NbMn2Co4Si (niobium manganese cobalt silicide) (space group P4/mmm) was studied in DFT (r2SCAN), where its maximum local magnetic moment equals 3.37 μ_B, its magnetisation μ0M equals 1.32 T, its magnitude of the spin polarization at the Fermi level equals 86 % and its energy advantage of parallel spin alignment over the best alternative arrangement equals 126.8 meV per magnetic atom.
C1 Si2 Th1 Ti2 (space group P4/mmm) was studied in DFT (PBE), where its density ρ equals 6.63 g/cm^3, its ΔE vs. competing phases equals -11 meV atom⁻¹, its crystal binding energy relative to isolated atoms equals 6.43 eV per atom and its N(EF) equals 0.58 per eV per atom.
Within the RPA on formation and cohesion (on PBEsol's orbitals), intermetallic CaPtIn (space group Pnma) (remark: from fcc In) is found to have an energy of formation from the elements within the RPA of -0.85 eV per atom.
K2FeAs2 (potassium iron arsenide) (space group Ibam) (double counting: fixed, kelvin: 600) was studied in PBEsol+DMFT at 600 K with a fixed double counting, paramagnetic, where its DMFT-calculated electronic gap of the paramagnet equals 0.0 eV, its largest long-lived local moment of the paramagnet along a single axis from dynamical mean-field theory equals 1.6 μ_B and its largest equal-time local moment ⟨m_z²⟩^(1/2) from dynamical mean-field theory (DMFT) equals 2.25 μ_B.
intermetallic MgGa4 (space group Immm) was studied in DFT (PBE), where its elastic shear modulus equals 6 GPa and its Young's modulus equals 17 GPa.
As1 Mg1 P1 Sn1 (space group Pna21) was studied in DFT (r2SCAN), where its net magnetization equals 0.0 Bohr magnetons per atom.
Br1 S1 Sb1 (space group Pnma) was studied in r2SCAN+D4, where its E_form equals -0.5 eV per atom.
Within QSGW, Ba3 C1 O5 (space group C2/c) is found to have a computed band gap of 7.3 eV.
Within DFT (r2SCAN), CoF3 (cobalt fluoride) (space group I41/amd) (bands: r2scan) is found to have a frontier d-band width W of 4.08 eV, a maximum hopping amplitude t_max of the frontier d bands of 0.416 eV and a spread in frontier d-orbital energies εd of 2.61 eV.
Within DFT (r2SCAN), TaWB (space group P4/mbm) is found to have an E_form of -0.5 eV per atom.
ThRhGe (thorium rhodium germanide) (space group I41md) was studied in DFT (PBEsol), where its density ρ equals 10.78 g/cm^3 and its N(EF) equals 0.82 per eV per atom.
Within DFT (r2SCAN), intermetallic SrIr2PtIn4 (space group P4/mmm) is found to have a net magnetization of 0.0 Bohr magnetons per atom.
Within DFT (r2SCAN), MgMn2CrN4 (magnesium manganese chromium nitride) (space group Pmn21) is found to have a computed Eg (direct) of 0.30 eV.
monoclinic VO2 (space group P21/c) was studied in r2SCAN+U, where its maximum local magnetic moment equals 0.82 μ_B, its magnetisation μ0M equals 0.39 T and its energy advantage of parallel spin alignment over the best alternative arrangement equals 17 meV per magnetic atom.
Within r2SCAN+U, Cr2OCl2 (space group C2/c) is found to have a net magnetization of 0.0 Bohr magnetons per atom.
Within DFT (r2SCAN), Au3 C6 K1 N6 Ni1 (space group P312) is found to have an E_form of 0.1 eV per atom.
Within r2SCAN+rVV10, Cs2Se3 (cesium selenide) (space group Cmc21) is found to have a density ρ of 4.51 g/cm^3, a ΔE vs. competing phases of -35 meV atom⁻¹ and a crystal binding energy relative to isolated atoms of 2.95 eV per atom.
Within DFT (r2SCAN), Sr2MgP2 (strontium magnesium phosphide) (space group Cmc21) is found to have a volume per atom of 27 Å3/atom.
Within r2SCAN+rVV10, KCu3Cl4 (potassium copper chloride) (space group I-42m) is found to have a net magnetization of 0.0 Bohr magnetons per atom.
Within DFT (r2SCAN), KCuPdF6 (potassium copper palladium fluoride) (space group Pmmm) is found to have a net magnetization of 0.0 Bohr magnetons per atom.
Cs2SnTeS2 (space group C2/m) was studied in DFT (r2SCAN), where its high-frequency dielectric constant ε∞ (r2SCAN) equals 3.75.
Within r2SCAN+rVV10, Cs2LuInCl6 (space group R-3) is found to have a density ρ of 3.83 g/cm^3, a ΔE vs. competing phases of 36 meV atom⁻¹ and a crystal binding energy relative to isolated atoms of 3.91 eV per atom.
Within r2SCAN+rVV10, CaBi2I4 (calcium bismuth iodide) (space group P21/m) is found to have a computed band gap of 1.1 eV.
Within DFT (r2SCAN), CsMn4AsSe3 (space group Amm2) is found to have a net magnetization of 0.0 Bohr magnetons per atom.